Task: estimate the DFT (PBEsol) result for a tellurium-on-copper substitution in hexagonal CuCNS (space group P63mc) (site fraction 1/8).
Answer: mean dopant–nearest-neighbour distance 2.136 Å and relative variation of the volume per atom 4.405 %

Q: What does DFT (PBEsol) give for a neutral arsenic vacancy (site 1 of 2) in tetragonal HfMnAs2O8 (space group I-4m2) (supercell size: 36 atoms, reference: pure elements) (remark: not the ground state)?
A: The formation energy E_f is 4.02 eV.

Task: estimate the r2SCAN meta-GGA result for a neutral calcium-on-germanium antisite defect (3-fold site) in trigonal ZnCaGe (space group P31m) (cell size N_atoms = 27).
Answer: density of states within about 0.4 eV of the Fermi energy 0.255 states/eV per atom

Task: estimate the N12 result for the (10-11) facet of rhombohedral Ni2Co3 (space group R-3m) (8.5 Å thick film).
Answer: density of states within about 0.2 eV of the Fermi energy 1.282 states/eV per atom, spin polarisation in the vicinity of the Fermi level -76.20 % and largest local magnetic moment (spin contribution) 1.751 μB

Q: What does optPBE-vdW give for the (110) facet of orthorhombic Bi2LaSb2 (space group Cmcm) (8.8 Å thick film)?
A: The work function Φ is 3.82 eV.

Task: estimate the DFT (PBEsol) result for the (11-20) facet of hexagonal ZnTi4GeC2 (space group P-6m2) (7.6 Å thick film).
Answer: γ_surf 2.42 J m⁻²

Q: What does DFT (PBEsol) give for monoclinic Sn3InIr2Ca2 (space group Cm)?
A: The bulk modulus B is 86 GPa.

Q: What does r2SCAN meta-GGA give for orthorhombic Pd3Zr3GeSi2 (space group Imm2)?
A: The energy at which optical absorption first reaches 10 per micrometre is 1.688 eV, the optical reflectance for 589 nm light is 49.95 %, the index of refraction at 589 nm is 5.107, the extinction coefficient κ (λ = 589 nm) is 1.876, the index of refraction at 193 nm is 1.856 and the extinction coefficient κ (λ = 193 nm) is 2.505.

Q: What does PET-OMat-S (machine-learned potential) give for an antimony-on-tellurium substitution (site 1 of 3) in triclinic Hg6SSe2Te3 (space group P1) (site fraction 1/9)?
A: The substitution energy is 0.85 eV.

Q: What does vdW-DF3-opt1 give for Zr substituting for Nb (next to 8 Nb) in Nb9Mo7 (space group Pm-3m) (1 in 18)?
A: The density of states within about 0.4 eV of the Fermi energy is 0.820 states/eV per atom.

Q: What does DD-r2SCANH give for a lanthanum-on-yttrium substitution in rhombohedral MoY6O12 (space group R-3) (5.56% La substitution) (remark: doubtful: the cell may not be fully relaxed)?
A: The calculated widest DOS gap near the Fermi level EF is 4.504 eV and the calculated highest occupied to lowest unoccupied eigenvalue gap is 4.504 eV.

Task: estimate the HISS result for the (0001) facet of rhombohedral AlGa8Pd6 (space group R-3) (10.3 Å thick film).
Answer: calculated bandgap 0.00 eV

Task: estimate the DFT (PBEsol) result for tetragonal InSc8S4 (space group I4/m) (remark: without LO-TO splitting).
Answer: ω_max(Γ) 410 cm-1

Q: What does BLYP give for monoclinic Ru2V5 (space group C2/m)?
A: The density of states within about 0.2 eV of the Fermi energy is 0.679 states/eV per atom.

Q: What does HSE06 hybrid DFT give for monoclinic HfZnMgO4 (space group Cm)?
A: The cell volume per atom is 12.8 Å^3/atom.

When undoped TiZnO3 (R-3) is measured, the band gap is 3.1 eV.
Task: estimate the HSE06 hybrid DFT result for a cadmium-on-titanium substitution in LiNbO3-type TiZnO3 (space group R3c) (site fraction 1/8).
Answer: calculated widest DOS gap near the Fermi level EF 3.186 eV, calculated highest occupied to lowest unoccupied eigenvalue gap 1.206 eV, total magnetization of the cell 2 μB and largest local magnetic moment (spin contribution) 0.475 μB

When undoped SnZnO3 (R3c) is measured, the band gap is 3.4 eV.
Task: estimate the DFT (PBEsol) result for a zirconium-on-tin substitution in LiNbO3-type SnZnO3 (space group R3c) (site fraction 1/8).
Answer: calculated widest DOS gap near the Fermi level EF 1.599 eV and calculated highest occupied to lowest unoccupied eigenvalue gap 1.599 eV

Task: estimate the r2SCAN meta-GGA result for an arsenic-on-sulfur substitution (site 2 of 2) in a sheet of Mo2S2SeTe (12.5% As substitution).
Answer: total magnetization of the cell 1 μB and largest local magnetic moment (spin contribution) 0.184 μB

Q: What does DFT (PBEsol) give for the (101) surface of IrAuSn4 (space group P4/mmm) (15.0 Å film)?
A: The γ_surf is 0.62 J m⁻².

Task: estimate the r2SCAN+D3(BJ)-ATM result for orthorhombic WTi3Si8 (space group C222).
Answer: density of states within about 0.4 eV of the Fermi energy 0.317 states/eV per atom

Task: estimate the DFT (PBEsol) result for the (001) facet of orthorhombic VTi2Ge6 (space group C222) (6.7 Å thick film).
Answer: density of states within about 0.2 eV of the Fermi energy 1.044 states/eV per atom

Task: estimate the r2SCAN meta-GGA result for the (100) surface of Sn5SSe4 (space group C2/m) (12.1 Å film) (remark: doubtful: the cells may differ in a second way, such as a distortion that only some of them made, so their differences needn't come from the stated change).
Answer: calculated direct gap Eg,dir 0.987 eV

Task: estimate the r2SCAN meta-GGA result for the (10-10) facet of trigonal Ga2Cu3Pd4 (space group P-3m1) (10.9 Å thick film).
Answer: density of states within about 0.2 eV of the Fermi energy 0.306 states/eV per atom

Task: estimate the PBEsol+D3(BJ) result for monoclinic GaAl3C3 (space group Pm) (remark: doubtful).
Answer: CBM effective mass 0.32 m_e